Simulation summary

The band of the bend of OH bonded to two Hf (mixed with the skeletal bend at OH bonded to two Hf; symmetric Hf-O stretch of OH bonded to two Hf; the 5th highest in wavenumber of 5 such; 2 modes per cell) at the reacting site after the step O-H* + HfCl4 → O-HfCl3* + HCl on HfO2(-111) (monoclinic, hydroxylated, terminal OH 2.3/nm², bridging OH 2.3/nm²) (1.3 nm² cell) was studied in r²SCAN+rVV10 (remark: the product may have lower forms; less sure, as it couples to atoms that were held), where its relative contribution of the named vibration to the band equals 41 %.
The etch step (*O)2HfF2 + H2O(g) → (*O)HfF2(OH) + *OH (H2O breaking the Hf-O back bond; once the site has reacted with 1 HF; Hf in place of the reacting Si atom; the site also has a dative bond to *OH) on α-cristobalite SiO2(101) with 4.9 single silanols per nm² (1.63 nm² cell) was studied in transition-state theory on HSE06-D3(BJ)//r²SCAN+rVV10 (remark: r2SCAN+rVV10 missed its lab check on barriers), where its log₁₀[r(1 Torr, 250 °C)/s⁻¹] for reaction from the gas phase (r per free site) equals 0.8, its log₁₀[r(1 Torr, 600 °C)/s⁻¹] for reaction from the gas phase (r per free site) equals 1.4, its log10 k (k in s⁻¹, reaction from the adsorbed state, 25 °C) equals -3.4, its log10 k (k in s⁻¹, reaction from the adsorbed state, 250 °C) equals 3.3 and its log10 k (k in s⁻¹, reaction from the adsorbed state, 600 °C) equals 6.9.
A lanthanum vacancy in hexagonal La2O3 (space group P-3m1) (net spin 1 μB at charge 0 and 0 μB at charge -1, in a metastable form at charge -1) was studied in r2SCAN (remark: the same atoms are lower as another defect; the host also self-traps holes; from an extrapolated curve; such barriers missed their lab check, and real ones can be far lower), where its E_b,p (classical, CC diagram, q = -1 before capture) equals 0.06 eV and its Marcus barrier for hole capture in charge state -1 equals 0.09 eV.
the aqueous conversion of [Cu(H2NSO3)(H2O)5]⁺ (octahedral, doublet, ligand bound by 1 amide N) to [Cu(H2NSO3)(H2O)4]⁺ (square pyramidal, doublet, ligand bound by 1 amide N) (balanced by liquid water; ligand, in any protonation state: sulfamate) was studied in r²SCAN-D4/SMD//B3LYP-D4 with no outer waters (remark: not checked against measurements), where its standard free energy change ΔG° at 25 °C equals 4.7 kJ mol⁻¹.
Within r2SCAN, the (110) antiphase boundary in cubic GaP (space group F-43m) (after sliding sideways from the ideal structure, under 2% tensile biaxial strain in the plane, repeated every 28 Å) (remark: not checked against measurements) is found to have a calculated decrease in band gap of 0.510 eV, a valence band maximum relative to that of the perfect crystal of 0.342 eV and a CBM shift relative to the perfect crystal of -0.168 eV.
Within RPBE on rescaled rev-vdW-DF2 geometries, one Ta atom filling a single Nb vacancy 4.1 Å beneath the Si-terminated (10-12) facet of NbSi2 (remark: the same calculation in rev-vdW-DF2 missed its lab check on pure metals) is found to have a ΔE_sub (Ta from Ta(s), Nb to Nb(s)) of 0.22 eV.
a pair of neutral Ar and Fe atoms in vacuum (lowest electronic state found, relative to the separate atoms) was studied in scalar-relativistic Hartree-Fock (remark: not checked against measurements), where its interatomic potential energy U(r) at r = 0.5 Å equals 913.7 eV, its interatomic potential energy U(r) at r = 0.6 Å equals 528.9 eV, its interatomic potential energy U(r) at r = 0.7 Å equals 296.3 eV, its interatomic potential energy U(r) at r = 0.8 Å equals 173.8 eV, its interatomic potential energy U(r) at r = 0.9 Å equals 111.1 eV and its interatomic potential energy U(r) at r = 1 Å equals 75.58 eV.
Within RPBE ΔSCF on r²SCAN+rVV10 geometries, a surface Si atom (bonded to Si and 4 Ti, and to Ta of the adsorbate; level with the adsorbate-free surface's top heavy atom; one of 2 alike) beside reacted Ta(NtBu)(NEt2)3 (split into C12H29N3Ta (on Si and Ti) and C4H10N (on Si and Ti)) on clean (001) face of TiSi2 in the C54 structure (coverage 0.64 per nm²) (remark: its lab check passed, but had no case like this; the thin slab distorts; the surface is metastable, as it has a lower form; other products may be lower) is found to have a Si 2p3/2 core-level binding energy (CLBE, Fermi-level reference, aligned to one measured peak) of 98.68 eV and a Si 2p3/2 core-level shift with respect to the substrate line of -0.39 eV.